DFT-PBEsol gives Zn substituting for Ga (site 3 of 3) in ScRh6Ga5 (C2/m) (1 in 15) a density of states within about 0.4 eV of the Fermi level of 0.323 states/eV per atom. BLYP gives the (100) surface of BaZn2AlGe (I4mm) (13.3 Å film) (remark: doubtful: it includes the strain energy of another functional's geometry) a surface energy of 0.4 J/m2. WC predicts that a GaNi7P2(100) slab (I4/mmm) (5.4-Å-thick slab) (remark: doubtful: it includes the strain energy of another functional's geometry) has a surface energy of 2.2 J/m2. optB88-vdW predicts that a substitutional niobium impurity at the aluminum site (Nb(Al)) in C11b AlCr2 (substituted fraction x = 1/9) has a substitution energy of 0.5 eV. PET-OMAD-S (machine-learned potential) predicts that Pb2CdSnSe4 (R3m) has a bulk modulus of 54 GPa. PET-MAD-S 1.6 (machine-learned potential) predicts that the (110) surface of HfZrTi2N4 (P4mm) (8.8 Å film) has a surface energy of 1.3 J/m2. DFT (LDA) predicts that a two-dimensional (2D) nanosheet of ordered Sb2S0.5Se0.5Te2 (remark: doubtful) has an electron affinity of 4.3 eV. DFT-r2SCAN predicts that a substitutional magnesium impurity at the aluminum site (Mg(Al)) in purple plague (Al2Au) (Fm-3m) (3.12% Mg substitution) has a lattice constant a of 6.022 Å, a mean distance from the doped site to its 4 nearest neighbours of 2.672 Å and a change in volume per atom of 0.521 %. DFT-HSE06 predicts that ordered BaHf0.5Zr0.25Ti0.25S3 (I4mm) (remark: doubtful: it includes the strain energy of another functional's geometry) has an energy of mixing from Ba2HfTiS6 and Ba2HfZrS6 in the P4mm structure of 5.294 meV/atom. mBEEF gives a substitutional silver impurity at the vanadium site (Ag(V)) in CV2 (P-3m1) (substituted fraction x = 1/18) a density of states within about 0.4 eV of the Fermi level of 0.520 states/eV per atom. SCAN+rVV10 predicts that a neutral Pd vacancy (site 3 of 3) in MnPd5 (Amm2) (36-atom cell, Pd-rich) (remark: doubtful: it includes the strain energy of another functional's geometry) has a formation energy of 1.4 eV. DFT-PBEsol predicts that an Au2Pd5Te(100) slab (I4/mmm) (8.1-Å-thick slab) has a density of states within about 0.2 eV of the Fermi level of 0.628 states/eV per atom. DFT-HSE06 gives a substitutional phosphorus impurity at the germanium site (P(Ge)) (site 2 of 7) in ordered Sn0.1875Ge0.4375Si0.375 (Cm) (substituted fraction x = 1/14) (remark: doubtful) a substitution energy of 0.4 eV. DFT-PBEsol predicts that Hf2TaIr5 (Pbam) has a density of states within about 0.4 eV of the Fermi level of 0.482 states/eV per atom and an energy of mixing from Hf3Ir5 and Ta3Ir5 in the Pbam structure of -13.51 meV/atom. DFT-PBEsol predicts that the (11-20) surface of VNiGa (P63/mmc) (4.1 Å film) has a surface energy of 1.9 J/m2. SevenNet-l3i5 (machine-learned potential) predicts that Y3Ru2Au (P4/mmm) has a lowest optical phonon at the zone centre (negative if imaginary) of 52.04 cm⁻¹. DFT-r2SCAN predicts that a neutral Pd-on-Ta antisite in TaPdZn2 (P4/mmm) (32-atom cell) has a density of states within about 0.4 eV of the Fermi level of 0.448 states/eV per atom. DFT-r2SCAN gives O6Ta2Ti (C2/m) a lattice constant a of 9.080 Å, a lattice constant b of 6.767 Å, a lattice constant c of 7.392 Å and a β of the conventional cell of 113.9 °. DFT-PBEsol predicts that Cu2HgSiS4 (I-42m) has a lattice constant a of 5.413 Å, a lattice constant c of 10.24 Å, a density of 5.356 g/cm³, a mean distance to the nearest neighbour of 2.233 Å and a shortest distance between two atoms of 2.155 Å. Experimentally, Cu2HgSiS4 (orthorhombic, Pmn21) has a density of 5.2271 g/cm³ (X-ray density). r²SCAN+rVV10 predicts that GeO (Imm2) has an electron effective mass of 0.76 m_e. SCAN+rVV10 predicts that Si substituting for Bi (site 2 of 2) in LaScBi2O6 (R3) (1 in 6) (remark: doubtful) has a net spin moment of the cell of 0.125 μB and a largest spin moment on one atom of 0.009 μB. SevenNet-0 (machine-learned potential) predicts that ordered SnSi1.5Ge0.5C2 (Imm2) has a formation energy of 0.3 eV/atom. DFT-HSE06 gives Se3Sn2 (R-3c) a calculated band gap of 0.0 eV. HSE12 predicts that a substitutional titanium impurity at the tantalum site (Ti(Ta)) in MgNi2Ta (P4/mmm) (substituted fraction x = 1/8) has a density of states within about 0.4 eV of the Fermi level of 0.304 states/eV per atom. DFT-HSE06 gives Fe4Sb4SeS3 (P1) a volume of 16 Å³/atom. vdW-DF-cx gives ThSi2-type Si2Y a density of states within about 0.4 eV of the Fermi level of 0.438 states/eV per atom. DFT-HSE06 predicts that a substitutional iridium impurity at the platinum site (Ir(Pt)) in PdPt2Ti2 (P4/mbm) (substituted fraction x = 1/12) has a substitution energy of 0.1 eV. TM gives a N3ScZr2(10-10) slab (P-3m1) (8.3-Å-thick slab) a work function of 4.0 eV. DFT-HSE06 gives a substitutional iron impurity at the ruthenium site (Fe(Ru)) in La3Ru (Pnma) (substituted fraction x = 1/8) a substitution energy of 2.7 eV. MACE-MPA-0 (machine-learned potential) gives In substituting for Cr (site 2 of 2) in TiCrN2 (P-3m1) (1 in 12) (remark: not the ground state) a substitution energy of 2.0 eV. HSE06+D3(BJ) gives a two-dimensional (2D) nanosheet of Br6Ca2Hg (C2/m) (1L) (remark: doubtful: it includes the strain energy of another functional's geometry) a formation energy of -1.8 eV/atom. PET-OMAD-S+D3(BJ) (machine-learned potential) gives AuGaTe2 (Ibam) (remark: doubtful: it relaxed to a cell whose proportions differ from the given one's by over 8%) a formation energy of -0.1 eV/atom.